Q: What does HLE17 give for a neutral B interstitial in TiAg2Cu3Al4 (Cm) (30-atom cell)?
A: The N(E) within ~0.4 eV of E_F is 0.486 states/eV per atom.

Task: estimate the vdW-DF result for a neutral vacant aluminum site (next to 3 N and 1 P) in Al2In2N3P (Pm) (32-atom host supercell).
Answer: N(E) within ~0.4 eV of E_F 0.247 states/eV per atom

Q: What does DFT (r2SCAN) give for ruthenium replacing rhodium in CrRh2Sn (P4/mmm) (1 out of 16)?
A: The N(E) within ~0.4 eV of E_F is 0.572 states/eV per atom, the spin polarization near the Fermi level is 59.23 %, the total spin magnetic moment of the cell is 29.09 Bohr magnetons and the maximum local spin moment is 3.507 Bohr magnetons.

Task: estimate the DFT (r2SCAN) result for neutral antisite niobium on the rhodium sublattice (site 2 of 2) in HfNbRh6 (P4/mmm) (32-atom host supercell).
Answer: N(E) within ~0.4 eV of E_F 0.664 states/eV per atom

Task: estimate the hybrid DFT (HSE06) result for vanadium replacing gold in fluorite-type AuIn2 (1 out of 8).
Answer: N(E) within ~0.4 eV of E_F 0.331 states/eV per atom, spin polarization near the Fermi level 9.67 %, total spin magnetic moment of the cell 3.604 Bohr magnetons and maximum local spin moment 3.081 Bohr magnetons

Q: What does DFT (r2SCAN) give for zirconium replacing tungsten in delta-NW (P-6m2) (1 out of 18)?
A: The N(E) within ~0.4 eV of E_F is 0.484 states/eV per atom.

Q: What does r2SCAN+SOC give for Li substituting for Mg in MgPtGa3 (I4mm) (11.1% Li)?
A: The N(E) within ~0.4 eV of E_F is 0.320 states/eV per atom.

Q: What does DFT-PBEsol give for hexagonal OZr (remark: doubtful: the average over energy may be far from the value at the Fermi level itself, and can even change the other way)?
A: The N(E) within ~0.4 eV of E_F is 0.104 states/eV per atom.